DFT results

formula & space group & system & functional & theoretical electronic band gap [eV] \\
\hline
Mo$_{3}$VS$_{8}$ & P-6m2 & (0001)-plane biaxial strain: -4.5% & PBE+D3(BJ) & 0.00 \\